DFT results

Formula, Space group, Theory, Result
Ag3PO4 (trisilver phosphate), "I-42m, #121", M08-SO, calculated smallest direct gap 5.274 eV
RbScZnBr3Cl3, "P1, #1", r2SCAN+rVV10, energy of mixing from RbScZnBr6 and RbScZnCl6 in the P312 structure -1.942 meV/atom